Simulation summary

crystal  space group  functional  remark  E_mix (ref. CoNiTi2O6 and CoNiZr2O6, both R3) [meV atom⁻¹]
TiZrNiCoO6  R3, #146  DFT (LDA)  doubtful: it includes the strain energy of another functional's geometry  -0.819